{"compound": "monoclinic ZrSiGe2O8", "space_group": "P2/m", "method": "DFT-PBEsol", "energy of mixing ΔE_mix (reference states: ZrGe3O8 and ZrSi3O8, both in space group P2/m) [meV per atom]": 8.293}